{"compound": "Ni_6 on clean rutile TiO2(110)", "system": "before reaction with the surface", "method": "DFT-PBEsol", "remark": "the same calculation in r2SCAN+rVV10 missed its lab check; depends on the slab's thickness", "energy of the heaped or upright form relative to the flat-lying form [eV]": -0.26}
{"compound": "MgZnO2 (Pmc21) with Nb on 3.12% of the Zn sites (6.6×10²⁰ cm⁻³)", "system": "ordered alloy, periodic array of neutral dopants, at the undoped r2SCAN lattice, no spin-orbit coupling", "method": "TASK on r2SCAN geometries", "remark": "not checked against measurements; one dopant per cell can't show mixed charge states", "free-electron count per dopant": 1}
{"compound": "Hf1 O4 Si1", "space_group": "I41/amd", "system": "H_i–La_Hf complex, charge -1, spin 1/2, about C1 symmetry, nucleus: La with 8 O at 2.31 to 2.50 Å and 1 H at 2.62 Å, part of the defect, 2.62 Å from the atom with the most spin", "method": "r2SCAN on HSE06 geometries", "remark": "this charge is never the stable one; the isotropic part lacks core polarization", "¹³⁹La isotropic hyperfine coupling constant [MHz]": -21.1, "anisotropic ¹³⁹La hyperfine coupling constant b (A∥ = a + 2b) [MHz]": -0.46}
{"compound": "Ga–O cleavage of [Ga(OH)3-OSi(OH)3]⁻(aq) by OH⁻(aq) (Ga silicate cluster model)", "system": "with 3 extra water molecules treated explicitly, 1 mol L⁻¹ etchant, via hydrolysis", "method": "r2SCAN-D4/SMD//B3LYP-D4", "remark": "this method missed its lab check; continuum solvation is poor at so high a charge; the metal has fewer neighbors than in many solids, so may react far more easily than its film; the metal may hold too few waters; ωB97M-V's barriers on metals are below measured ones; forms with a further bridge, which can be much lower, were left out", "overall free-energy barrier ΔG‡ (25 °C, largest climb from the reactants or any earlier minimum) [kJ mol⁻¹]": 31.5, "lg(k/s⁻¹) per bond from Eyring theory at 25 °C and c(etchant) = 1 mol/L": 7.3}
{"compound": "hydroxylated monoclinic HfO2(-111), with 2.3 terminal OH and 2.3 bridging OH per nm²", "system": "reaction O-AlMe2* + H2O → O-AlMe(OH)* + CH4 (co-reactant's ligand exchange; following O-H* + AlMe3 → O-AlMe2* + CH4; the grafted Al is bonded to one O and one OH of the surface), 1.31 nm² cell", "method": "HSE06-D3(BJ)//r2SCAN+rVV10", "E_LUMO of the reacted slab vs. vacuum (any gas-phase product removed) [eV]": -1.65}
{"compound": "rutile SnO2", "system": "Mo_Sn center, charge +1, spin 1/2, about D2h symmetry, nucleus: O with 3 Sn at 2.06 Å, 3.61 Å from the atom with the most spin, mean of 4 alike", "method": "r2SCAN on HSE06 geometries", "remark": "in a test radical the isotropic part was over 25% off the all-electron value", "¹⁷O A_iso [MHz]": -0.84, "A_dip(¹⁷O) (A∥ = A_iso + 2A_dip) [MHz]": 0.21}
{"compound": "non-crystalline In–Ga–Zn oxide with [In]:[Ga]:[Zn] = 2:1:2", "system": "Ga atom (bonded to 4 O and 1 H; to 5 O without the defect; 1.56 Å from the defect) at an O vacancy holding one H (charge -1; as H on metal; the missing O was bonded to 2 In and 1 Ga; nearest metals Ga at 1.6 Å, In at 1.6 Å, In at 2.8 Å, Ga at 3.2 Å and Zn at 3.5 Å)", "method": "DFT (r2SCAN)", "remark": "not checked against measurements; a learned potential made the glass; it may ionize in a larger cell; metals trap two of the electrons, and in HSE06 such forms are almost never as stable as charge +1; without the cell's charged background, about 0.2 eV higher per unit of positive charge; with the core hole its sign may differ", "Ga 1s binding energy shift in the initial-state approximation, relative to the Ga mean in the pristine film [eV]": 0.15, "ΔE_B(Ga 1s, initial state) with respect to the same site in the defect-free cell [eV]": 0.50}
{"compound": "the reactant complex of the gas-phase reaction MoCl5 + SiH3OH → Mo(OSiH3)Cl4 + HCl", "system": "doublet; second reactant: a molecular model of a lone silanol, in its smallest model; surface modeled: silica", "method": "ωB97X-D3(BJ)", "distance between the H and Cl atoms that become bonded in the reaction [Å]": 2.50, "Mayer bond order of the H–Cl bond formed in the reaction": 0.02}
{"compound": "amorphous oxide of In and Zn in the atomic ratio 5:1", "system": "In atom (bonded to 5 O at 2.09 to 2.28 Å), no defects, quench #3", "method": "r2SCAN with semicore states", "remark": "such values missed their lab check, which had only other elements; a learned potential made the glass", "nuclear quadrupole interaction constant C_Q(¹¹⁵In) [MHz]": 357}
{"compound": "surface reaction RhCl(CO)2_ads → Rh(CO)2_ads + Cl_ads on Rh(111) with 11.9 × 10¹⁴ cm⁻² of preadsorbed Al", "system": "slab cell with a surface area of 1.01 nm²", "method": "harmonic transition-state theory on r2SCAN+rVV10//rev-vdW-DF2", "remark": "the same calculation in rev-vdW-DF2 missed its lab check on clean surfaces' barriers; the search may have missed a lower arrangement of the layer; the slab's lower magnetic state isn't used; may be too fast, as any rise to the separated fragments isn't counted", "log₁₀ of the surface reaction probability per collision from the gas phase at 300 °C": 0.0}
{"compound": "gas-phase reaction HfCp2Cl2 + Si(NH2)4 → Hf(NH2)CpCl2 + Si(NH2)3(cyclo[CHCHCHCHCH])", "system": "second reactant: a molecular model of an amino group; surface modeled: silicon nitride", "method": "transition-state theory with Eckart tunneling on PW6B95-D3(BJ)//ωB97X-D3(BJ)", "remark": "not checked against measurements; another of the model's groups binds in the highest saddle, which may lie too low", "log₁₀ of the rate coefficient in cm³ molecule⁻¹ s⁻¹ at 100 °C in the high-pressure limit": -32.2, "log₁₀ of the rate coefficient in cm³ molecule⁻¹ s⁻¹ at 200 °C in the high-pressure limit": -29.0, "log₁₀ of the rate coefficient in cm³ molecule⁻¹ s⁻¹ at 300 °C in the high-pressure limit": -26.9, "log₁₀ of the rate coefficient in cm³ molecule⁻¹ s⁻¹ at 400 °C in the high-pressure limit": -25.4}
{"compound": "Ni", "space_group": "Fm-3m", "system": "isolated 3 nm thick (111) slab, 15-atomic-layer-thick film", "method": "r2SCAN on rescaled PBEsol geometries", "maximum atomic magnetic moment [Bohr magnetons]": 0.79, "minimum local magnetic moment (negative if antiparallel to the largest) [Bohr magnetons]": 0.72, "net total of the atom-resolved magnetic moments (15-atom cell) [Bohr magnetons]": 11.15}
{"compound": "CdTe (space group F-43m) doped with 4.5×10²⁰ cm⁻³ Na occupying 3.12% of the Cd sublattice", "system": "periodic doping, neutral charge state, lattice vectors held at pristine r2SCAN+rVV10 values, SOC off", "method": "HSE06 on r2SCAN geometries", "remark": "not checked against measurements", "Fermi energy below the valence band edge for jellium doping of the pure host to the same hole density [eV]": 0.133}
{"compound": "non-crystalline In–Ga–Zn oxide with [In]:[Ga]:[Zn] = 1:3:6", "system": "O atom (bonded to 2 Ga and 1 Zn; 3.96 Å from the defect) (the lower in coupling of 2 such) at interstitial H (charge -1; as a hydroxyl; nearest metals Ga at 2.5 Å, Zn at 2.5 Å, In at 3.0 Å, In at 3.0 Å and Ga at 3.0 Å)", "method": "LAK on r2SCAN geometries", "remark": "such values missed their lab check; a learned potential made the glass; it may ionize in a larger cell; metals trap two of the electrons, and in HSE06 such forms are almost never as stable as charge +1", "nuclear quadrupole coupling constant C_Q of ¹⁷O [MHz]": 5.05}
{"compound": "H/Ge(100)-(2×1) (1 ML, one H per dimer atom)", "system": "surface Ge atom (bonded to 3 Ge, and to Ti of the adsorbate; 0.2 Å above the adsorbate-free surface's top heavy atom) beside the adsorbed product of the step Ge-H* + Ti(NMe2)4 → Ge-Ti(NMe2)3* + HNMe2, adsorption density 0.78 nm⁻²", "method": "r2SCAN ΔSCF on r2SCAN+rVV10 geometries", "remark": "its lab check passed, but had no case like this; a 3p hole stands in for the 3d one; the product may have lower forms", "Ge 3d5/2 binding energy (referenced to the vacuum level of the adsorbate-free surface, calibrated to one measured line) [eV]": 33.26, "E_B(Ge 3d5/2) − E_B(substrate Ge 3d5/2) [eV]": -0.39, "initial-state term of ΔE_B(Ge 3d5/2) relative to the substrate line [eV]": -0.43, "relaxation contribution to the Ge 3d5/2 chemical shift with respect to the substrate peak [eV]": 0.04}
{"compound": "corundum (Al2O3)", "system": "V_O–La_Al complex, spin magnetic moments of 1 and 0 μB in charge states +1 and 0, respectively", "method": "HISS", "remark": "such values missed their lab check", "E_em for electron capture at q = +1 (vertical, if radiative) [eV]": 2.54, "vertical photoionization energy for electron emission from charge state 0 [eV]": 5.52, "vertical emission energy for recombination of a valence band hole with the defect in charge state 0 [eV]": 3.93, "E_opt (vertical), hole photoionization to the valence band from charge +1 [eV]": 6.90}